Calculated properties

Task: estimate the DFT (r2SCAN) result for Au2Pd8Te (100) [C2/m, no. 12] (6.9 Å film).
Answer: surface formation energy 1.58 J m⁻²

Q: What does HSE12 give for the (100) surface of LaYBC2 [I4mm] (7.5 Å film) (remark: doubtful: it includes the strain energy of another functional's geometry)?
A: The surface formation energy is 1.37 J m⁻².

Task: estimate the DFT-PBEsol result for Bi4SnSc5 (100) [I4/m, no. 87] (9.4 Å film).
Answer: surface formation energy 0.87 J m⁻²

Q: What does BEEF-vdW give for the (110) surface of Mg5Ga4Al4 [I4/m] (7.7 Å film) (remark: doubtful: it includes the strain energy of another functional's geometry)?
A: The surface formation energy is 0.86 J m⁻².

Q: What does DFT-PBEsol give for PdTiSi (010) [Pnma, no. 62] (7.5 Å film)?
A: The surface formation energy is 2.49 J m⁻².

Q: What does DFT (r2SCAN) give for the (010) surface of MnFe4Ni [Amm2] (7.1 Å film) (remark: doubtful)?
A: The surface formation energy is 2.29 J m⁻².

Q: What does PET-OMAD-S (machine-learned potential) give for the (110) surface of TiMo3 [Fm-3m] (11.0 Å film)?
A: The surface formation energy is 2.75 J m⁻².

Task: estimate the WC result for the (0001) surface of Mg3BN3 [P63/m] (11.2 Å film) (remark: doubtful: it includes the strain energy of another functional's geometry).
Answer: surface formation energy 0.74 J m⁻²

Task: estimate the DFT-PBEsol result for Al3Y2Si2 (100) [C2/m, no. 12] (14.9 Å film).
Answer: surface formation energy 1.39 J m⁻²

Task: estimate the r²SCAN+SOC result for Zn5SeTe4 (100) [I-4m2, no. 119] (4.2 Å film) (remark: doubtful: it includes the strain energy of another functional's geometry).
Answer: surface formation energy 0.27 J m⁻²

Task: estimate the DFT-PBEsol result for GaPdY (001) [Pnma, no. 62] (15.0 Å film).
Answer: surface formation energy 1.62 J m⁻²

Q: What does DFT-PBEsol give for the (001) surface of Ba4AgGe [C2/c] (6.2 Å film)?
A: The surface formation energy is 0.27 J m⁻².

Task: estimate the r²SCAN+D4 result for AlIn4As3Sb2 (010) [Cm, no. 8] (8.7 Å film) (remark: doubtful: it includes the strain energy of another functional's geometry).
Answer: surface formation energy 0.60 J m⁻²

Task: estimate the r²SCAN+rVV10 result for the (100) surface of YNiSiN [P4/nmm] (7.2 Å film).
Answer: surface formation energy 2.06 J m⁻²

Q: What does MACE-MPA-0 (machine-learned potential) give for β-lead dioxide (001) [P42/mnm, no. 136] (8.5 Å film)?
A: The surface formation energy is 1.22 J m⁻².

Task: estimate the DFT (r2SCAN) result for the (110) surface of V3S4 [C2/m] (12.2 Å film) (remark: not the ground state; doubtful: it includes the strain energy of another functional's geometry).
Answer: surface formation energy 0.83 J m⁻²

Task: estimate the r²SCAN+rVV10 result for In2Sc3Mg (110) [P4/mmm, no. 123] (5.0 Å film).
Answer: surface formation energy 1.25 J m⁻²

Task: estimate the r²SCAN+SOC result for Ni2YbSi2 (100) [I4/mmm, no. 139] (5.8 Å film) (remark: doubtful: it includes the strain energy of another functional's geometry).
Answer: surface formation energy 1.80 J m⁻²

Task: estimate the MS0 result for Ag2AsSe3 (100) [Imm2, no. 44] (9.1 Å film) (remark: doubtful: it includes the strain energy of another functional's geometry).
Answer: surface formation energy 0.15 J m⁻²

Task: estimate the SOGGA result for the (100) surface of U2Pd2In [P4/mbm] (7.5 Å film) (remark: doubtful: it includes the strain energy of another functional's geometry).
Answer: surface formation energy 1.62 J m⁻²

Task: estimate the hybrid DFT (HSE06) result for Ga4CuNi2Y (11-20) [R-3m, no. 166] (10.1 Å film) (remark: doubtful: it includes the strain energy of another functional's geometry).
Answer: surface formation energy 1.25 J m⁻²

Task: estimate the optB86b-vdW result for magnesium tetraboride (001) [Pnma, no. 62] (11.1 Å film) (remark: doubtful: it includes the strain energy of another functional's geometry).
Answer: surface formation energy 2.52 J m⁻²

Task: estimate the r²SCAN+D3(BJ)-ATM result for RhMoZr6 (100) [I4/mmm, no. 139] (7.0 Å film).
Answer: surface formation energy 1.86 J m⁻²

Q: What does SevenNet-l3i5 (machine-learned potential) give for AgPt2Sc4 (0001) [R-3m, no. 166] (7.4 Å film)?
A: The surface formation energy is 0.85 J m⁻².